## rhombohedral Ca2BiIO6 (space group No. 146)
BLYP results
remark: doubtful: it includes the strain energy of another functional's geometry
E_form: -1.63 eV/atom

## hexagonal ScTiSnN (space group No. 186)
optB88-vdW results
remark: doubtful: it includes the strain energy of another functional's geometry
E_form: -1.27 eV/atom

## trigonal Zr2TiTe6 (space group No. 164)
HSE06+D3(BJ) results
E_form: -0.97 eV/atom

## trigonal BaMgAg2In2 (space group No. 164)
PET-MAD-S 1.6 (machine-learned potential) results
E_form: -0.36 eV/atom